Calculated properties

baddeleyite-type hafnia, defect pair of silicon incorporated on the hafnium sublattice and yttrium incorporated on the hafnium sublattice, charge 0, spin 1/2, about C1 symmetry, nucleus: Y with 7 O at 2.14 to 2.77 Å, part of the defect, 4.58 Å from the atom with the most spin | PBEsol on HSE06 geometries (remark: a lower, rearranged state exists) | atomic spin population (Voronoi partitioning): 0.005 electrons